Simulation summary

HSE06-D3(BJ)//r2SCAN+rVV10 predicts that the reaction Si-H* + Si2Cl6 → Si-Cl* + SiH(SiCl3)Cl2 on Si(100)-(2×1), with one H on each dimer atom (1.18 nm² cell) (remark: not checked against measurements) has a reaction energy before product desorption, relative to the separated reactants of -0.58 eV, a reaction energy including product desorption, relative to the separated reactants of -0.03 eV and a gaseous product desorption energy of 0.55 eV. optB88-vdW//rev-vdW-DF2 predicts that WH<sub>2</sub>* + H* → WH* + H<sub>2</sub>* on W(110) (remark: this method puts whole depositions too far uphill) has a reaction energy relative to isolated adsorbed species, without coadsorbate interactions of 1.28 eV. rev-vdW-DF2 predicts that the *Al(CH<sub>3</sub>CH(CH<sub>2</sub>)CH<sub>3</sub>)2 + *Ti(CH<sub>3</sub>)Cl<sub>3</sub> → *Al(CH<sub>3</sub>CH(CH<sub>2</sub>)CH<sub>3</sub>)2Cl + *Ti(CH<sub>3</sub>)Cl<sub>2</sub> step over the Al-terminated γ-TiAl (110) facet (remark: this method puts whole depositions too far uphill) has a reaction energy relative to isolated adsorbed species, without coadsorbate interactions of 0.32 eV. optB88-vdW//rev-vdW-DF2 gives the reaction MoCl5* + Zn* → MoCl4* + ZnCl* on Mo(110) (remark: this method puts whole depositions too far uphill) a reaction energy relative to isolated adsorbed species, without coadsorbate interactions of -0.82 eV. HSE06-D3(BJ)//r2SCAN+rVV10 predicts that the etch step *HfF5 + HCl(g) → *HfF5-Cl + H (on 1 F) (HCl splitting its H-Cl bond) on fluorinated (-111)-oriented slab of monoclinic HfO<sub>2</sub> with 18.3 × 10¹⁴ fluorine atoms per cm² (1.31 nm² cell) (remark: not checked against measurements; other bonds change too; the product isn't quite the equation's; the surface is metastable, as it has a lower form) has a ΔE from the separated reactants to the product of -0.13 eV. RPBE//rev-vdW-DF2 gives NH<sub>2</sub>* + O* → NH* + OH* on Rh(211) (remark: not checked against measurements) a reaction energy relative to isolated adsorbed species, without coadsorbate interactions of 0.21 eV. RPBE//rev-vdW-DF2 predicts that PH<sub>2</sub>* ⟶ PH* + H* at the Si-terminated (011) facet of PtSi (lattice constants b < a < c) (remark: not checked against measurements) has a reaction energy relative to isolated adsorbed species, without coadsorbate interactions of -0.10 eV. optB88-vdW//rev-vdW-DF2 gives Ti(NH<sub>3</sub>)Cl<sub>4</sub>* → TiCl<sub>4</sub>* + NH<sub>3</sub>* on N/Ti-terminated TiN(100) (remark: this method puts whole depositions too far uphill) a reaction energy relative to isolated adsorbed species, without coadsorbate interactions of 0.14 eV. RPBE//rev-vdW-DF2 predicts that SiF<sub>2</sub>I<sub>2</sub>* dissociation to SiF<sub>2</sub>I* + I* on Si-terminated RhSi(011), a MnP-type structure indexed with b < a < c (remark: not checked against measurements) has a reaction energy relative to isolated adsorbed species, without coadsorbate interactions of -1.15 eV. optB88-vdW//r2SCAN+rVV10 gives the reaction OH* + AcOH → OAc* + H2O (AcOH = acetic acid) on SiOCH, modeled as methylated amorphous SiO<sub>2</sub> with 2.8 Si-CH<sub>3</sub> and 1.4 OH per nm² (1.45 nm² cell) (remark: not checked against measurements; one patch of a glass that a learned potential made; the slab may have a lower form) a reaction energy before product desorption, relative to the separated reactants of -0.38 eV, a reaction energy including product desorption, relative to the separated reactants of 0.02 eV and a gaseous product desorption energy of 0.40 eV. HSE06-D3(BJ)//r2SCAN+rVV10 with a CCSD(T) cluster correction predicts that the reaction Cl(g) + H* → HCl(g) (abstraction by a radical) at a surface Si atom on Si(110) surface with H termination (1.25 nm² cell) (remark: not checked against measurements) has an E<sub>rxn</sub> (separated products vs. separated reactants) of -0.98 eV, a ΔE<sub>rxn</sub> from the separated reactants to the adsorbed products, prior to desorption of -1.13 eV and a ΔE<sub>des</sub> of the gaseous product of 0.16 eV. r2SCAN+rVV10//rev-vdW-DF2 predicts that the reaction N2H4* → 2 NH2* on Ir(211) (remark: not checked against measurements) has a reaction energy relative to isolated adsorbed species, without coadsorbate interactions of -2.56 eV. r2SCAN+rVV10//rev-vdW-DF2 predicts that scission of chemisorbed SiClI<sub>2</sub> into adsorbed SiI<sub>2</sub> and adsorbed Cl on CsCl-type RuSi(110) with Ru/Si termination (remark: not checked against measurements) has a reaction energy relative to isolated adsorbed species, without coadsorbate interactions of 1.04 eV. HSE06-D3(BJ)//r2SCAN+rVV10 predicts that the reaction B2H6 → B2H6* (in which its B-H bond parts) on amorphous Si3N4 with 4.3 NH2 and 4.3 NH per nm² (1.16 nm² cell) (remark: not checked against measurements; its edge-sharing tetrahedra may be unusually reactive; one patch of a glass that a learned potential made; other bonds change too; the slab has a lower form) has a reaction energy before product desorption, relative to the separated reactants of -1.04 eV. optB88-vdW//rev-vdW-DF2 gives the reaction Ru(C2H5)Cp(CO)* → Ru(C2H5)(CO)* + (Cp)* on Ru(10-11) (remark: this method puts whole depositions too far uphill; a bond is so stretched that an adsorbate may be little more than its pieces) a reaction energy relative to isolated adsorbed species, without coadsorbate interactions of -0.30 eV. r2SCAN+rVV10//rev-vdW-DF2 predicts that the surface step AlH<sub>2</sub>(N(CH<sub>3</sub>)<sub>2</sub>)* → AlH<sub>2</sub>* + N(CH<sub>3</sub>)<sub>2</sub>* on the Al/Ni-terminated NiAl(110) surface (remark: this method puts whole depositions too far uphill) has a reaction energy relative to isolated adsorbed species, without coadsorbate interactions of 0.92 eV. r2SCAN on r2SCAN+rVV10 geometries predicts that the reaction Zr-O + H2O → Zr-OH + H-O of one molecule with one Zr-O bond in a-ZrO<sub>2</sub> (at one 2.02 Å bond picked as typical, with the attacked Zr bonded to 7 O, and the leaving O to 3 Zr at angles of 107° and 145° to the bond) (remark: the same calculation in r2SCAN+rVV10 missed its lab check on reaction energies; a learned potential made the glass; other bonds change too; the search is unsure in glasses with a metal; the attacked bond doesn't fully break) has a reaction energy ΔE referenced to the isolated molecule and the bare glass, negative if favorable of 0.65 eV. optB88-vdW//rev-vdW-DF2 gives the CH<sub>3</sub>N(CH)CH<sub>2</sub>* fragmentation step giving CH<sub>3</sub>NCH* + CH<sub>2</sub>* on an Cu(111) slab (remark: not checked against measurements) a reaction energy relative to isolated adsorbed species, without coadsorbate interactions of 0.57 eV. rev-vdW-DF2 gives the reaction Ti(CH3CH(CH3)O)* → Ti(CH3C(CH3)O)* + H* on Si-terminated C54-TiSi2(111) (remark: this method puts whole depositions too far uphill) a reaction energy relative to isolated adsorbed species, without coadsorbate interactions of 0.56 eV. HSE06-D3(BJ)//r2SCAN+rVV10 gives the reaction Mg(C5H5)2(g) + H* → MgC5H5* + C5H6(g) (exchange with a surface group; the molecule's C atom bonds to the surface group's H atom, and the rest of the molecule stays on the surface) at a surface Al atom on H-covered AlN(0001) (H on three top atoms in four, 1.00 nm² cell) (remark: not checked against measurements; the product isn't quite the equation's) a ΔE<sub>rxn</sub> from the separated reactants to the adsorbed products, prior to desorption of -3.11 eV. r2SCAN+rVV10//rev-vdW-DF2 predicts that bond cleavage in CH<sub>3</sub>NH<sub>2</sub>* yielding CH<sub>2</sub>NH<sub>2</sub>* and H* on the Mo/N-terminated (001) facet of β-phase Mo<sub>2</sub>N (remark: not checked against measurements; the program warned about an electronic state) has a reaction energy relative to isolated adsorbed species, without coadsorbate interactions of -0.10 eV. optB88-vdW//rev-vdW-DF2 predicts that the reaction SiF* → F* + Si* on Si-terminated tetragonal MoSi2(112) (remark: not checked against measurements; the surface itself rearranges) has a reaction energy relative to isolated adsorbed species, without coadsorbate interactions of -0.64 eV. ωB97M-V//r2SCAN+rVV10 with a CCSD(T) cluster correction gives the reaction Cl* + Si2H6 → H* + SiH2(SiH3)Cl on Cl-covered Si<sub>0.5</sub>Ge<sub>0.5</sub>(100)-(2×1) in which both atoms of every dimer carry one Cl each (1.22 nm² cell) (remark: not checked against measurements; one random arrangement of the alloy) a reaction energy before product desorption, relative to the separated reactants of -0.36 eV, a reaction energy including product desorption, relative to the separated reactants of -0.03 eV and a gaseous product desorption energy of 0.33 eV. r2SCAN on r2SCAN+rVV10 geometries predicts that the reaction Si-CH3 + NH3 → Si-NH2 + CH4 of one molecule with one Si-CH3 bond in a-SiCN:H (39 at.% H, Si<sub>36</sub>N<sub>22</sub>C<sub>28</sub>H<sub>54</sub>) (at one 1.87 Å bond picked as typical, with the attacked Si bonded to 1 N and 3 C, and the leaving C to 3 H and 1 Si at angles of 105°, 113° and 116° to the bond) (remark: the same calculation in r2SCAN+rVV10 missed its lab check on reaction energies; the glass is a bond-switching model) has a reaction energy (relative to the gas-phase molecule and pristine glass, by-product in the gas phase, negative if exothermic) of -0.85 eV.